Computed values

When VO4Cl in Cc, no. 9 is calculated with r2SCAN+rVV10, the formation energy is -1.34 eV atom⁻¹.
When the rubidium tungsten oxide Rb2W4O13 in P6, no. 168 (spin-unpolarized) is calculated with DFT-r2SCAN, the formation energy is -2.37 eV atom⁻¹.
We ran DFT-r2SCAN on Ti2LaO5F in Cm, no. 8 and found that its formation energy is -3.60 eV atom⁻¹.
When NaKB10C2 in P4/nmm, no. 129 is calculated with DFT-r2SCAN, the high-frequency relative permittivity is 5.63, the frequency of the lowest-lying optic mode at the zone centre is 135 cm⁻¹ and the highest phonon frequency at Γ with the non-analytical term correction is 1324 cm⁻¹.
We ran HSE06 with spin-orbit coupling on the lead gallium oxide PbGa2O4 in Ama2, no. 40 and found that its single-axis share of the spin texture at the conduction band minimum in HSE06 is 100 %, its CBM spin splitting (HSE06) is 241 meV, its Eg (HSE06+SOC) is 4.54 eV, its proportion of spin along one axis at the top of the valence band (HSE06 functional) is 67 %, its HSE06 spin-splitting energy ΔE at the VBM is 10 meV and its HSE06 Rashba coefficient αR at the CBM is 1.13 eV Å.
We ran DFT-r2SCAN on KYC2O6 in P312, no. 149 and found that its maximum electromechanical coupling coefficient k_t² is 0.0 %, its maximum longitudinal piezoelectric coefficient d33 is 0.1 pC/N, its piezoelectric coefficient e33 along the direction of its maximum is 0.02 C m⁻², its maximum piezoelectric voltage constant g33 is 1.0 mV m/N, its hydrostatic piezoelectric coefficient dh is 0.0 pC/N and its max. piezoelectric shear coefficient d_shear is 7.5 pC/N.
We ran DFT-r2SCAN on CoThBN in P4/nmm, no. 129 and found that its ρ(300 K) is 18.0 μΩ-cm.
We ran DFT-r2SCAN on the magnesium fluoride MgF2 in I4/m, no. 87 and found that its magnetic moment is 0.00 Bohr magnetons per atom.
We ran isotropic Eliashberg theory in PBEsol on Pt7Ag intermetallic in Fm-3m, no. 225 and found that its isotropic Eliashberg Tc is 0.2 K.
When BiSbS2I2 in P2_1/m, no. 11 is calculated with r2SCAN+rVV10, the formation energy is -0.44 eV atom⁻¹.
When KTe2O6 in C2/m, no. 12 is calculated with DFT-r2SCAN, the formation energy is -1.26 eV atom⁻¹.
When the silver mercury iodide Ag2HgI4 in P-42m, no. 111 is calculated with at 0 K, r2SCAN+rVV10, the largest clamped electro-optic coefficient is 13.05 pm/V, the largest product of refractive index cubed and clamped Pockels coefficient is 155.0 pm/V and the maximum clamped electro-optic figure of merit n³r/ε (ε along the field) is 17.32 pm/V.
When the potassium sodium chloride KNaCl2 in Imma, no. 74 (compare: mixture) is calculated with DFT-PBEsol, the PBEsol equilibrium volume is 26.46 Å³ per atom and the PBEsol formation energy is -1.895 eV atom⁻¹.
When the lithium rhodium hydride Li2RhH3 in Immm, no. 71 is calculated with DFT-r2SCAN, the magnetic moment is 0.00 Bohr magnetons per atom.
We ran DFT-r2SCAN on Cs2Au intermetallic in Cmcm, no. 63 and found that its optical transmission window width above the lowest-energy plasmon is 0.00 eV, its width of the spectral range with hyperbolic behavior is 0.00 eV, its chroma √(a*² + b*²) is 20, its lightness L* is 29, its a* value is 17 and its CIE 1976 colour parameter b* is 11.
We ran DFT-r2SCAN on LiHf2Re intermetallic in Fm-3m, no. 225 and found that its minimum over directions of the r2SCAN phonon-limited resistivity ρ at room temperature is 21.28 μΩ-cm.
When RbErO2 in R-3m is calculated with DFT-r2SCAN (remark: 4f moments left out), the magnetic moment is 0.00 Bohr magnetons per atom.
When MgPd2Sn intermetallic in P6_3/mmc, no. 194 is calculated with r2SCAN, for the best-conducting or the mean polarisation (remark: above a zero of ε1 at 3.35 eV that is too damped to count), the lowest plasmon energy (best-conducting or mean polarization) is 13.83 eV.
When KH4ClF4 in C2, no. 5 is calculated with r2SCAN+rVV10, the atomic volume is 12.5 Å³ per atom.
When the calcium aluminum silicide Ca3Al4Si4 in Immm, no. 71 is calculated with DFT-r2SCAN, the magnetic moment is 0.00 Bohr magnetons per atom.
We ran r2SCAN+rVV10 with independent particles and r2SCAN+rVV10's gap, where absorption reaches 1 per μm on the potassium tin arsenide KSnAs in P6_3mc, no. 186 and found that its E(α = 1 μm⁻¹) is 1.24 eV.
When the potassium silver sulfide KAg3S2 in P-3m1, no. 164 is calculated with DFT-HSE06, the theoretical band gap Eg is 2.44 eV.
We ran r2SCAN, from the optical spectrum on the scandium titanium rhodium phosphide ScTiRh5P2 in P4/mmm, no. 123 and found that its plasma frequency ωp of the free electrons is 3.44 eV.
We ran DFT-r2SCAN on LiNbMoO6 in P-421m and found that its formation energy is -2.48 eV atom⁻¹.
We ran DFT-r2SCAN on the sodium gold silicide NaAuSi in P-6m2, no. 187 and found that its magnetic moment is 0.00 Bohr magnetons per atom.
We ran DFT-r2SCAN on cubic Laves phase Pt2Ca and found that its unscreened plasma frequency ωp from the r²SCAN functional is 4.92 eV, its ρ(300 K) for 8 nm × 8 nm wire from r2SCAN is 40.6 μΩ-cm, its phonon-limited resistivity at 77 K from the Ziman formula (r2SCAN) is 5.05 μΩ-cm, its phonon-limited (1/ρ)(dρ/dT) at room temperature from r2SCAN is 0.35 % per K, its Drude relaxation time at room temperature (r2SCAN) is 8.1 fs and its resistivity anisotropy ρ_max/ρ_min (r2SCAN) is 1.
We ran r2SCAN+rVV10 on the cesium rubidium gold fluoride CsRbAuF in Cmcm, no. 63 and found that its magnetic moment is 0.00 Bohr magnetons per atom.
We ran PBEsol, fully quasi-harmonic on LaAgC2O6 in R3, no. 146 and found that its mean linear thermal expansion coefficient at room temperature (full QHA, PBEsol) is 25.5 10⁻⁶/K.
When the lithium cobalt oxide Li2Co3O6 in C2/m, no. 12 is calculated with r2SCAN+U, the magnetic moment is 0.00 Bohr magnetons per atom.
We ran r2SCAN+rVV10 on NaCaIn2Se4 in I-4m2 and found that its atomic volume is 24.2 Å³ per atom.
We ran DFT-HSE06 on Tl2PbZrS4 in C2/c and found that its theoretical minimum vertical gap between the valence and conduction bands is 2.36 eV.
We ran LDA, at 0 K, by one route on WO3 in P63 and found that its Ps is 62.4 μC/cm2.